Simulation summary

With r2SCAN on HSE06 geometries, we obtain for a calcium dopant on an aluminum site neighboring a germanium dopant on an aluminum site in alpha-Al2O3 (charge -1, spin 1/2, about C3 symmetry, nucleus: Al with 6 O at 1.82 to 1.99 Å, 2.83 Å from the atom with the most spin, mean of 3 alike) (remark: this charge is never the stable one) a quadrupole coupling constant CQ(²⁷Al) of 3.43 MHz and a ∫(ρ↑ − ρ↓) dV over the atom's Voronoi cell of -0.001 electrons.
With ωB97X-D3(BJ), we obtain for the Ta(CH3)3Cl2 + SiCl(CH3)3 → Ta(CH3)2Cl3 + Si(CH3)4 TS (ligand exchange, gas phase) (on the singlet surface) a Ta···C separation in the bond undergoing cleavage of 2.24 angstrom, a Ta-C Mayer bond order (breaking bond) of 0.78, a Si···Cl separation in the bond undergoing cleavage of 2.43 angstrom, a Si-Cl Mayer bond order (breaking bond) of 0.56, a r(Ta–Cl) for the bond being formed of 2.58 angstrom and a Mayer's bond order for the nascent tantalum-chlorine bond of 0.53.
Calculations on an O atom (bonded to 3 Ga at 1.81 to 1.92 Å) in amorphous gallium-zinc oxide (2:1 Ga:Zn) (defect-free, melt-quenched sample 8) with r2SCAN with semicore states (remark: such values missed their lab check; a learned potential made the glass) yield a C_Q(¹⁷O) of 5.96 MHz.
With r2SCAN+rVV10, we obtain for a free-standing (0001) film of 7 cation layers cut from wurtzite (P63mc) GaN (2×2 cell, with 3 × (OH⁻ added on the positive face and H⁺ added on the negative face), doped with 1 Sc for Ga per 35 Å² cell, dopants in the middle layers) (remark: not checked against measurements; sensitive to the arrangement of H; the k-mesh can miss a band edge) an ionization energy at the positive polar face of 5.14 eV, an ionization potential of the negatively polarized surface of 4.20 eV, an EA of the positively polarized surface of 2.89 eV, a P− surface electron affinity of 1.95 eV and a calculated energy gap (counting any surface states) of 2.25 eV.